r2SCAN on HSE06 geometries predicts that the C–Ga complex (C(O)–Ga(In)) in cubic In2O3 (charge +3, spin 1/2, on the In site with 6 O at a mean 2.19 Å, about C1 symmetry, nucleus: In with 5 O at 2.06 to 2.17 Å, 3.53 Å from the atom with the most spin) (remark: probably depends on the cell's size) has a ¹¹⁵In nuclear quadrupole coupling constant of 65.2 MHz and a local spin population from Voronoi analysis of 0.045 electrons.